Computed values

tetragonal Tl3H2F [I4/mmm, tetragonal] | SevenNet-0 (machine-learned potential) (remark: without LO-TO splitting) | highest phonon wavenumber at q = 0 (without LO–TO splitting) 953 cm-1
Ga2SbS4 [I4/m], +2.4% biaxial strain in the (001) plane | r2SCAN (remark: without LO-TO splitting) | highest phonon wavenumber at q = 0 (without LO–TO splitting) 392 cm-1
triclinic Sb2OSeS [P1, triclinic] | r2SCAN (remark: without LO-TO splitting) | highest phonon wavenumber at q = 0 (without LO–TO splitting) 589 cm-1
monoclinic BiSbSTe2 [Cm, monoclinic], -1% uniaxial strain along [010] | PET-OMAD-S+D3(BJ) (machine-learned potential) (remark: without LO-TO splitting) | highest phonon wavenumber at q = 0 (without LO–TO splitting) 224 cm-1
monoclinic ZrSeTe [C2/m, monoclinic], +1.6% uniaxial strain along [100], other dimensions held | r²SCAN+rVV10 (remark: without LO-TO splitting) | highest phonon wavenumber at q = 0 (without LO–TO splitting) 236 cm-1
BaPtTeO6 [P312] | r2SCAN (remark: without LO-TO splitting) | highest phonon wavenumber at q = 0 (without LO–TO splitting) 668 cm-1
cubic PbZnBa2 [Fm-3m, cubic] | HSE06 (remark: without LO-TO splitting) | highest phonon wavenumber at q = 0 (without LO–TO splitting) 83 cm-1
tetragonal Co3WTi4 [P4/mmm, tetragonal] | PET-OMat-S (machine-learned potential) (remark: without LO-TO splitting) | highest phonon wavenumber at q = 0 (without LO–TO splitting) 315 cm-1
trigonal Ag2RbFrTe2 [P-3m1, trigonal] | r2SCAN (remark: without LO-TO splitting) | highest phonon wavenumber at q = 0 (without LO–TO splitting) 128 cm-1
trigonal GaSiO3 [P-31m, trigonal] | SevenNet-0 (machine-learned potential) (remark: without LO-TO splitting) | highest phonon wavenumber at q = 0 (without LO–TO splitting) 789 cm-1
orthorhombic platinum monoboride [Cmcm, orthorhombic] | PBEsol (remark: without LO-TO splitting) | highest phonon wavenumber at q = 0 (without LO–TO splitting) 707 cm-1
rhombohedral BiZn3Ca3As2H3 [R3, rhombohedral] | r2SCAN (remark: without LO-TO splitting) | highest phonon wavenumber at q = 0 (without LO–TO splitting) 1352 cm-1
monoclinic In2GeBi2 [C2/m, monoclinic] | r2SCAN (remark: without LO-TO splitting) | highest phonon wavenumber at q = 0 (without LO–TO splitting) 121 cm-1
rhombohedral SrRaBr4 [R-3m, rhombohedral] | PET-MAD-S 1.6+D3(BJ) (machine-learned potential) (remark: without LO-TO splitting) | highest phonon wavenumber at q = 0 (without LO–TO splitting) 116 cm-1
ZrNiCuAl [F-43m], +0.75% biaxial strain in the (001) plane | EAM (force field) (remark: without LO-TO splitting) | highest phonon wavenumber at q = 0 (without LO–TO splitting) 247 cm-1
monoclinic AlWO4 [C2/m, monoclinic], -1% biaxial strain in the (001) plane | PET-OMAD-S+D3(BJ) (machine-learned potential) (remark: without LO-TO splitting) | highest phonon wavenumber at q = 0 (without LO–TO splitting) 885 cm-1